DFT results

We ran HSE06 on r²SCAN geometries on a Ga atom (bonded to 4 O; 3.53 Å from the defect) at an O vacancy holding one H (charge +1; as H on metal; the missing O was bonded to 1 In, 2 Ga and 1 Zn; nearest metals Ga at 1.9 Å, Ga at 2.2 Å, In at 2.3 Å, Zn at 2.5 Å and Ga at 3.0 Å) in InGaZnO4 in a low-density amorphous state at 4.75 g/cm³ (remark: such values missed their lab check; a learned potential made the glass) and found that its C_Q (e²qQ/h) of ⁷¹Ga is 10.5 MHz.
We ran r2SCAN meta-GGA on a Ga atom (bonded to 4 O; 2.48 Å from the defect) at interstitial H (charge +1; as a hydroxyl; nearest metals Ga at 2.3 Å, Ga at 2.5 Å, Zn at 2.6 Å, In at 2.7 Å and Zn at 3.2 Å) in amorphous In-Ga-Zn-O (In:Ga:Zn = 2:2:1) (remark: such values missed their lab check; a learned potential made the glass) and found that its C_Q (e²qQ/h) of ⁷¹Ga is -20.0 MHz and its asymmetry parameter η of the electric field gradient tensor is 0.59.
When a Ga atom (bonded to 4 O; 3.78 Å from the defect) at an O vacancy holding one H (charge -1; as H on metal; the missing O was bonded to 3 Ga; nearest metals Ga at 1.9 Å, Ga at 1.9 Å, Ga at 2.3 Å, Zn at 3.2 Å and Ga at 3.3 Å) in amorphous GaZnO_x (Ga/Zn = 2/1) is calculated with HSE06 on r²SCAN geometries (remark: such values missed their lab check; a learned potential made the glass; metals trap two of the electrons, and in HSE06 such forms are almost never as stable as charge +1), the C_Q (e²qQ/h) of ⁷¹Ga is -15.3 MHz.
We ran LAK on r²SCAN geometries on a Ga atom (bonded to 5 O; 3.59 Å from the defect) at an O vacancy (charge 0; the missing O was bonded to 2 Ga and 1 Zn; nearest metals Ga at 1.6 Å, Ga at 1.8 Å, Zn at 2.5 Å, Ga at 3.0 Å and Ga at 3.3 Å) in amorphous GaZnO_x (Ga/Zn = 5/1) (remark: such values missed their lab check; a learned potential made the glass) and found that its C_Q (e²qQ/h) of ⁷¹Ga is -18.0 MHz.
When a Ga atom (bonded to 4 O; 3.61 Å from the defect) at an O vacancy holding one H (charge -1; as H on metal; the missing O was bonded to 2 In and 2 Zn; nearest metals Zn at 1.5 Å, In at 2.1 Å, In at 2.2 Å, Zn at 2.4 Å and In at 3.4 Å) in amorphous In-Ga-Zn oxide (In:Ga:Zn = 2:1:1) is calculated with r2SCAN meta-GGA (remark: such values missed their lab check; a learned potential made the glass; it may ionize in a larger cell; metals trap two of the electrons, and in HSE06 such forms are almost never as stable as charge +1), the C_Q (e²qQ/h) of ⁷¹Ga is 16.7 MHz and the asymmetry parameter η of the electric field gradient tensor is 0.12.
When a Ga atom (bonded to 4 O; 2.40 Å from the defect) at interstitial H (charge +1; as a hydroxyl; nearest metals Ga at 2.4 Å, Zn at 2.4 Å, Zn at 2.6 Å, Ga at 3.2 Å and Zn at 3.4 Å) in amorphous In-Ga-Zn oxide (In:Ga:Zn = 1:3:6) is calculated with LAK on r²SCAN geometries (remark: such values missed their lab check; a learned potential made the glass; the sign means little, as η is near 1), the C_Q (e²qQ/h) of ⁷¹Ga is 29.6 MHz.
When a Ga atom (bonded to 4 O; 3.13 Å from the defect) at interstitial H (charge -1; as H on metal; nearest metals Zn at 1.6 Å, Zn at 1.9 Å, Ga at 2.2 Å, Ga at 3.0 Å and Ga at 3.1 Å) in amorphous Ga-Zn oxide (Ga:Zn = 1:1) is calculated with LAK on r²SCAN geometries (remark: such values missed their lab check; a learned potential made the glass; usually not the lowest form at this charge), the C_Q (e²qQ/h) of ⁷¹Ga is -15.1 MHz.
We ran LAK on r²SCAN geometries on a Ga atom (bonded to 4 O; 2.46 Å from the defect) at interstitial H (charge +1; as a hydroxyl; nearest metals Ga at 2.5 Å, In at 2.7 Å, Ga at 2.8 Å, In at 3.1 Å and Ga at 3.2 Å) in amorphous In-Ga-Zn-O (In:Ga:Zn = 1:4:1) (remark: such values missed their lab check; a learned potential made the glass) and found that its C_Q (e²qQ/h) of ⁷¹Ga is -10.6 MHz.
When a Ga atom (bonded to 4 O; 3.15 Å from the defect) at an O vacancy holding two H (charge 0; as two H on metals; the missing O was bonded to 2 Ga and 1 Zn; nearest metals Ga at 1.9 Å, Ga at 2.0 Å, Zn at 2.2 Å, Ga at 3.1 Å and Ga at 3.2 Å) in amorphous In-Ga-Zn-O (In:Ga:Zn = 1:3:2) is calculated with LAK on r²SCAN geometries (remark: such values missed their lab check; a learned potential made the glass), the C_Q (e²qQ/h) of ⁷¹Ga is -8.9 MHz.
We ran r2SCAN meta-GGA on a Ga atom (neighbours O at 1.83, 1.84 and 1.85 Å; H at 1.60 Å; nearest metal Ga at 3.10 Å; 1.6 Å from the defect) at an O vacancy holding two H (charge +2; as one H on metal and a hydroxyl; the missing O was bonded to 2 In and 1 Ga; nearest metals Ga at 1.8 Å, In at 2.2 Å, In at 2.4 Å, Ga at 3.4 Å and Zn at 3.5 Å) in amorphous In-Ga-Zn oxide (In:Ga:Zn = 3:1:2) (remark: such values missed their lab check; a learned potential made the glass) and found that its C_Q (e²qQ/h) of ⁷¹Ga is 6.4 MHz and its asymmetry parameter η of the electric field gradient tensor is 0.70.
When a Ga atom (bonded to 4 O; 3.98 Å from the defect) at an O vacancy (charge +2; the missing O was bonded to 3 Ga; nearest metals Ga at 2.0 Å, Ga at 2.1 Å, Ga at 2.7 Å, Ga at 3.0 Å and Ga at 3.0 Å) in Ga2O3 (amorphous) is calculated with HSE06 on r²SCAN geometries (remark: such values missed their lab check; a learned potential made the glass), the C_Q (e²qQ/h) of ⁷¹Ga is -8.1 MHz.
We ran LAK on r²SCAN geometries on a Ga atom (bonded to 4 O at 1.83 to 1.88 Å) (the lower in coupling of 2 such) in amorphous InGaO_x (In/Ga = 1/5) (non-defective cell, melt-quench realization 1) (remark: such values missed their lab check; a learned potential made the glass; the sign means little, as η is near 1) and found that its C_Q (e²qQ/h) of ⁷¹Ga is 6.9 MHz.
When a Ga atom (bonded to 4 O; to 5 O without the defect; 2.48 Å from the defect) at an O vacancy holding one H (charge +1; as H on metal; the missing O was bonded to 1 In and 3 Ga; nearest metals Ga at 1.8 Å, In at 2.0 Å, Ga at 2.5 Å, Ga at 2.7 Å and Ga at 3.0 Å) in amorphous In-Ga oxide (In:Ga = 1:1) is calculated with HSE06 on r²SCAN geometries (remark: such values missed their lab check; a learned potential made the glass), the C_Q (e²qQ/h) of ⁷¹Ga is -14.2 MHz.